Computed values

| formula | space group | case | lab value | functional | remark | electron effective mass [m_e] |
|---|---|---|---|---|---|---|
| ordered Sn0.4Si0.6C | #160 | - | - | PBE | - | 0.33 |
| CsLiZnF4 | P4/mmm | - | - | mBJ | - | 0.66 |
| Ba2CoSe2O6Cl2 | #58 | -1.5% strain along the [010] axis, no transverse cell relaxation | - | PBEsol | doubtful | 5.56 |
| silicon dioxide | #5 | -3% strain applied along the [010] axis | SiO2 (amorphous): electron mass = 0.5 m_e (film, tunnelling effective mass, thermally grown thin oxide, Fowler-Nordheim tunnelling) | PBEsol | - | 0.59 |
| Ba3Ti2SnO9 | #65 | - | - | r2SCAN | doubtful | 2.18 |
| 3R-molybdenum disulphide | #160 | strained +2.25% in shear between [0001] and [11-20] | MoS2 (P63/mmc): electron mass = 0.85 m_e (approximate, electron-doped surface layer, density of order 1e13 cm-2, ARPES) | LDA | doubtful: the result may have an error that comes from the set-up or the analysis | 0.59 |
| ordered Hf0.5Zr0.5Se2 | #11 | - | - | PBEsol | - | 0.33 |
| ordered AlSe0.75S0.25 | #156 | - | - | r2SCAN+D3(BJ) | - | 0.50 |
| ordered Ge2.5Sn0.5N4 | #82 | - | - | PBEsol | - | 0.18 |
| ordered Na0.5Li0.5S | #194 | - | - | rSCAN | - | 0.67 |
| SrCaAsI | #25 | +1% (001) biaxial strain | - | r2SCAN | - | 0.32 |
| CaCdZn2O4 | Amm2 | +3% biaxial strain in the (010) plane, other dimensions held | - | vdW-DF-C09 | - | 0.19 |